DFT results

HSE06 predicts that Si incorporated on the Hf sublattice neighboring Ta incorporated on the Hf sublattice in ferroelectric orthorhombic HfO2 (charge -2, spin 1/2, about C1 symmetry, nucleus: Hf with 7 O at 2.05 to 2.30 Å, 3.47 Å from the atom with the most spin) (remark: the electron may be partly the host's own) has a spin-up minus spin-down electron count in the atom's Voronoi cell of 0.002 electrons and a Nd↑ − Nd↓ in the atom's PAW sphere of 0.001 electrons.